formula  space group  case  functional  remark  highest Γ-point phonon frequency [cm-1]
Mg3Cd  Pm-3m  uniaxial strain ∥ [001]: +0.8%  CHGNet 0.3.0 (machine-learned potential)  without LO-TO splitting  181